Within transition-state theory on rev-vdW-DF2//r²SCAN+rVV10, the reaction SiH3CH3(g) → SiH2CH3* + H* (dissociative adsorption) at neighbouring atoms of two dimers in one row (bare Si and bare Si) on adsorbate-free Si(001)-(2×1) (A = 2.36 nm² per surface cell) (remark: r2SCAN+rVV10 missed its lab check on barriers; a state with two lone dangling bonds may have a lower, spin-polarized form) is found to have a log10(k/s⁻¹) from the adsorbed state at 800 °C of 10.4 and a log10(k/s⁻¹) from the adsorbed state at 1000 °C of 10.7.
Within transition-state theory on r²SCAN+rVV10, the reaction GeH4(g) → GeH3* + H* (dissociative adsorption) at the two atoms of one dimer (bare Ge and bare Ge) on otherwise H-terminated Si(001)-(2×1) (A = 2.36 nm² per surface cell) (remark: this method missed its lab check on barriers) is found to have a log10(k/s⁻¹) from the adsorbed state at 800 °C of 9.7.
Within transition-state theory on r²SCAN+rVV10, the reaction O-H* + MoOCl4 → O-MoCl4(OH)* (addition across a double bond) on low-cristobalite SiO2(101) with 4.9 single silanol groups per square nanometre (A = 1.63 nm² per surface cell) (remark: not checked against measurements; a higher saddle may lie on the way) is found to have a log10(k/s⁻¹) from the adsorbed state at 300 °C of 3.0 and a log10(k/s⁻¹) from the adsorbed state at 400 °C of 4.4.
Within transition-state theory on rev-vdW-DF2//r²SCAN+rVV10, the reaction N-H* + SiH3(NiPr2) → N-SiH3* + HNiPr2 (first ligand exchange) on β-Si3N4(0001) with mixed NH2 (6.0 per nm²) and NH (6.0 per nm²) termination (A = 1.50 nm² per surface cell) (remark: r2SCAN+rVV10 missed its lab check on barriers) is found to have a log10(k/s⁻¹) from the adsorbed state at 100 °C of -4.7, a log10(k/s⁻¹) from the adsorbed state at 200 °C of -1.2, a log10(k/s⁻¹) from the adsorbed state at 300 °C of 1.1 and a log10(k/s⁻¹) from the adsorbed state at 400 °C of 2.7.